* a-Hf0.5Zr0.5O2/a-SiO2 stack, mean line of the regular O atoms inside the amorphous SiO2 in a stack: PBEsol on HSE06 geometries (remark: one small model of the interface) SD of the initial-state O 1s CLS over atomic sites 0.18 eV
* a-GaZnO (Ga:Zn = 5:1), 102 O atoms, quenched structure 2, no defects: r2SCAN (remark: not checked against measurements; a learned potential made the glass) site-to-site standard deviation of the initial-state oxygen 1s core-level shift 0.38 eV, lowest O 1s binding energy relative to the mean over O atoms (initial state) -1.23 eV, initial-state EB,max − ⟨EB⟩ for the O 1s level of these atoms 0.72 eV
* HfO2/SiO2 (Al-doped) on Si(001), mean line of the regular O atoms inside the amorphous SiO2 on the channel's upper face in a stack: PBEsol on HSE06 geometries (remark: one small model of the interface) SD of the initial-state O 1s CLS over atomic sites 0.19 eV
* amorphous oxide with a metal composition of In:Ga:Zn = 4:2:3, 96 O atoms, quenched structure 1, no defects: r2SCAN (remark: not checked against measurements; a learned potential made the glass) site-to-site standard deviation of the initial-state oxygen 1s core-level shift 0.30 eV, lowest O 1s binding energy relative to the mean over O atoms (initial state) -0.69 eV, initial-state EB,max − ⟨EB⟩ for the O 1s level of these atoms 0.69 eV
* amorphous oxide with a metal composition of In:Ga:Zn = 2:2:1, 98 O atoms, quenched structure 5, no defects: r2SCAN (remark: not checked against measurements; a learned potential made the glass) site-to-site standard deviation of the initial-state oxygen 1s core-level shift 0.39 eV, lowest O 1s binding energy relative to the mean over O atoms (initial state) -0.89 eV, initial-state EB,max − ⟨EB⟩ for the O 1s level of these atoms 0.89 eV
* a-ZrO2/a-SiO2 stack, mean line of the regular O atoms inside the amorphous SiO2 in a stack: PBEsol on HSE06 geometries (remark: one small model of the interface) SD of the initial-state O 1s CLS over atomic sites 0.18 eV
* a-Al2O3 between two Mo(110) contacts (6.2 extra O/nm²), mean line of the regular O atoms 3 to 5.5 Å from the metal in the amorphous Al2O3 in a stack: PBEsol on r2SCAN geometries (remark: one small model of the interface; the stack has a lower, rebuilt form) SD of the initial-state O 1s CLS over atomic sites 0.45 eV
* ZrO2/SiO2 (IL)/Si(001), mean line of the regular O atoms inside the amorphous SiO2 on the channel's lower face in a stack: PBEsol on HSE06 geometries (remark: one small model of the interface) SD of the initial-state O 1s CLS over atomic sites 0.31 eV
* Al2O3 on gallium-terminated (001) GaAs, mean line of the regular O atoms inside the amorphous Al2O3 in a stack: PBEsol on HSE06 geometries (remark: one small model of the interface) SD of the initial-state O 1s CLS over atomic sites 0.45 eV
* amorphous In-Ga-Zn oxide (In:Ga:Zn = 1:1:4), 84 O atoms, defect-free, quenched sample 3: r2SCAN (remark: not checked against measurements; a learned potential made the glass) site-to-site standard deviation of the initial-state oxygen 1s core-level shift 0.32 eV, lowest O 1s binding energy relative to the mean over O atoms (initial state) -0.62 eV, initial-state EB,max − ⟨EB⟩ for the O 1s level of these atoms 0.78 eV
* amorphous oxide with a metal composition of In:Ga:Zn = 1:2:1, 99 O atoms, quenched structure 4, no defects: r2SCAN (remark: not checked against measurements; a learned potential made the glass) site-to-site standard deviation of the initial-state oxygen 1s core-level shift 0.37 eV, lowest O 1s binding energy relative to the mean over O atoms (initial state) -0.87 eV, initial-state EB,max − ⟨EB⟩ for the O 1s level of these atoms 0.71 eV
* amorphous In-Ga-Zn oxide (In:Ga:Zn = 5:1:6), 90 O atoms, defect-free, quenched sample 3: r2SCAN (remark: not checked against measurements; a learned potential made the glass) site-to-site standard deviation of the initial-state oxygen 1s core-level shift 0.33 eV, lowest O 1s binding energy relative to the mean over O atoms (initial state) -0.82 eV, initial-state EB,max − ⟨EB⟩ for the O 1s level of these atoms 0.88 eV
* amorphous oxide with a metal composition of In:Ga:Zn = 1:3:2, 96 O atoms, quenched structure 1, no defects: r2SCAN (remark: not checked against measurements; a learned potential made the glass) site-to-site standard deviation of the initial-state oxygen 1s core-level shift 0.33 eV, lowest O 1s binding energy relative to the mean over O atoms (initial state) -0.95 eV, initial-state EB,max − ⟨EB⟩ for the O 1s level of these atoms 0.80 eV
* a-InGaZnO4 (cooling rate 270 K/ps), 96 O atoms, quenched structure 6, no defects: r2SCAN (remark: not checked against measurements; a learned potential made the glass) site-to-site standard deviation of the initial-state oxygen 1s core-level shift 0.36 eV, lowest O 1s binding energy relative to the mean over O atoms (initial state) -0.98 eV, initial-state EB,max − ⟨EB⟩ for the O 1s level of these atoms 0.85 eV
* monoclinic HfO2(010) between W(110) electrodes with 5.6 more O per nm², mean line of the regular O atoms 3 to 5.5 Å from the metal in the monoclinic HfO2(010) in a stack: PBEsol on r2SCAN geometries (remark: one small model of the interface) SD of the initial-state O 1s CLS over atomic sites 0.31 eV
* SiO2 on strain-relaxed Si0.5Ge0.5(001), mean line of the regular O atoms inside the amorphous SiO2 in a stack: PBEsol on HSE06 geometries (remark: one small model of the interface; the alloy is an ordered stand-in) SD of the initial-state O 1s CLS over atomic sites 0.12 eV